Calculated properties

[r²SCAN] Bi₅SbSe₃Te₆, Se_Te⁰ defect (site 4 of 6) in a sheet, 30-atom supercell (remark: doubtful): EA = 4.75 eV
[DFT-LDA] InGaAl5P7 (R3m), neutral Al vacancy (site 4 of 5), 42-atom cell: highest spin magnetic moment among all atomic sites = 0.445 μ_B
[r²SCAN+SOC] Rh₂LaP₂ (P4/nmm, no. 129), (100) surface plane, 10.4 Å slab: workfunction = 3.88 eV
[HSE] zinc-blende beryllium polonide: formation energy = -0.18 eV/atom
[GGA-PBEsol] Zn3CdSSe2Te (Pm): electron effective mass = 0.09 mₑ
[HSEsol] Co₅Mo (P-62m, no. 189): theoretical bandgap energy = 0.00 eV
[DFT-LDA] KScO2 (P63/mmc), (11-20) surface, 4.8 Å film: ionisation energy = 3.63 eV
[HSE] Ca4Mg3H14 (P-62m), neutral H vacancy (12-fold site), 63-atom cell, from the pure elements (remark: doubtful: it includes the strain energy of another functional's geometry): formation energy = 1.34 eV
[GGA-PBEsol] AgCu4AuSn2 (Amm2), Mg substituting for Ag, 1 in 4: substitutional energy = -0.33 eV
[r²SCAN+rVV10] ZrOTe (P4/nmm, no. 129), atomically thin sheet, layer count 1: formation energy = -2.36 eV/atom
[HSE] In₄BiLa₃O₁₂ (Pm, no. 6): volume = 14.0 Å^3/atom
[SevenNet-0 (machine-learned potential)] Pb₅S₂SeTe₂ (Imm2, no. 44), (010) surface plane, 6.2 Å slab: surface energy γ = 0.08 J/m2
[HISS] GaTe (R-3m), sheet, 1 layer (remark: doubtful: this k-mesh is coarse for a metal): EA = 3.57 eV
[r²SCAN] PdCoAs₆ (C2/m, no. 12) (remark: doubtful): DOS within ~0.4 eV of EF = 0.384 states/eV per atom
[HISS] CrInO₃ (Pnma, no. 62), (001) surface plane, 10.3 Å slab (remark: not the ground state): ionisation energy = 7.04 eV
[rev-vdW-DF2] In3Se (R-3m), (11-20) surface, 9.8 Å film: DOS within ~0.2 eV of EF = 0.422 states/eV per atom